Simulation summary

With DFT (PBEsol), we obtain for SrPbAsI (Pmm2) (at 1.5 gigapascals) a first-shell I bond distance (max.) of 3.137 angstrom and a change in cell volume of -6.694 %.
Calculations on Na6Cl5I (Cmmm) (+1% biaxial strain in the (001) plane) with DFT (PBEsol) yield a first-shell I bond distance (max.) of 3.088 angstrom and a perpendicular strain ε⊥ along the (001) normal of -0.407 %.
With DFT (r2SCAN), we obtain for InI (Cmcm) (+0.8% uniaxial strain along [010]) a first-shell I bond distance (max.) of 3.470 angstrom and an average Poisson strain of -0.119 %.
Calculations on Cs₂Ge₂Br₃I₃ (Cm) (-2.4% biaxial strain parallel to (001)) with DFT (PBEsol) yield a first-shell I bond distance (max.) of 2.815 angstrom and a perpendicular strain ε⊥ along the (001) normal of 0.821 %.
With rev-vdW-DF2, we obtain for SSeI₄ (Cmmm) (at 0.5 gigapascals) a first-shell I bond distance (max.) of 2.813 angstrom and a change in cell volume of -3.549 %.
With DFT (PBE), we obtain for Cs₂SnBr₃I₃ (Fmm2) (+2.25% biaxial strain parallel to (001)) a first-shell I bond distance (max.) of 2.895 angstrom and a perpendicular strain ε⊥ along the (001) normal of -2.273 %.
Calculations on Zr2I3Br3 (Pm) (at 1 GPa) with PBE+D3(BJ) yield a first-shell I bond distance (max.) of 2.886 angstrom and a change in cell volume of -6.316 %.
Calculations on WAsI (Pm) (-3% biaxial strain parallel to (001)) with r2SCAN+D3(BJ) yield a first-shell I bond distance (max.) of 2.836 angstrom and a perpendicular strain ε⊥ along the (001) normal of 1.347 %.
With DFT (PBE), we obtain for Cs₂PdI₂F₄ (C2/m) (+1.2% biaxial strain parallel to (010)) a first-shell I bond distance (max.) of 3.047 angstrom.
Calculations on demicheleite-(I) (BiSI) (Pnma) (+3% uniaxial strain along [010]) with PBE+D3(BJ) yield a first-shell I bond distance (max.) of 3.223 angstrom and an average Poisson strain of -1.313 %.
With rev-vdW-DF2, we obtain for Ge₂SbS₂I₃ (Cmcm) a first-shell I bond distance (max.) of 3.362 angstrom.
With PBE+D3(BJ), we obtain for Ti₂Cl₃I₃ (Pm) (+0.75% uniaxial deformation along [010]) a first-shell I bond distance (max.) of 2.801 angstrom and an average Poisson strain of -0.152 %.